compound, symmetry, functional, bulk modulus [GPa]
Ga2Ru2Y2C, C2/m, r²SCAN, 113